{"compound": "crystalline germanium (Fd-3m) with 6.8×10²⁰ cm⁻³ of bismuth impurities occupying 1.56% of the lattice sites", "system": "neutral dopants in a periodic supercell, undoped r2SCAN lattice parameters, without SOC, CBM taken at L", "method": "r2SCAN meta-GGA", "remark": "not checked against measurements; the sampled k-points may miss some valleys", "E_F − E_CBM of the pure host at equal electron concentration with a homogeneous compensating background charge [eV]": 0.410}
{"compound": "tungsten-doped R3m InGaZnO4 with a dopant concentration of 3.1×10²¹ cm⁻³ (25% of the indium sites)", "system": "periodically doped crystal, Ga and Zn segregated by layer, neutral dopants, cell held at the pristine r2SCAN size and shape, no spin-orbit interaction", "method": "r2SCAN meta-GGA", "remark": "not checked against measurements; dopant states pin the Fermi level, so the carrier count is an estimate", "Fermi energy measured from the bottom of the conduction band [eV]": 0.910}
{"compound": "InGaZnO4 (R3m) with Sn on 6.25% of the In sites (7.7×10²⁰ cm⁻³)", "system": "crystal with Ga and Zn in separate layers, periodic array of neutral dopants, at the undoped r2SCAN lattice, no spin-orbit coupling", "method": "TASK on r²SCAN geometries", "remark": "not checked against measurements", "E_F − E_CBM of the pure host at equal electron concentration with a homogeneous compensating background charge [eV]": 0.925}
{"compound": "germanium-doped In2O3 (Ia-3) containing 9.5×10²⁰ cm⁻³ of substitutional Ge_In (3.12% of that sublattice)", "system": "periodically repeated neutral dopants, site with 6 O neighbors and point symmetry -3, r2SCAN lattice constants of the pristine host, no SOC", "method": "r2SCAN meta-GGA", "remark": "not checked against measurements; another form is close in energy, and other methods may prefer it", "E_F − E_CBM of the pure host at equal electron concentration with a homogeneous compensating background charge [eV]": 1.212}